Q: What does DFT-r2SCAN give for chromium niobium oxide (CrNb₁₁O₁₂) (space group I4/mmm)?
A: The modulus of elasticity in shear is 150 GPa and the Young's modulus is 376 GPa.